1. zinc-blende gallium antimonide, rhodium dopant on a gallium site: HSE06 minimum Rh–Sb interatomic distance in charge state 0 2.51 Å, off-centre displacement of the Rh atom at charge 0 0.25 Å, minimum Rh–Sb interatomic distance in charge state -1 2.52 Å, off-centre displacement of the Rh atom at charge -1 0.17 Å
2. GaAlSb2 (P-4m2), rhodium dopant on a gallium site, alloy with an ordered atomic arrangement: HSE06 minimum Rh–Sb interatomic distance in charge state -2 2.56 Å, off-centre displacement of the Rh atom at charge -2 0.20 Å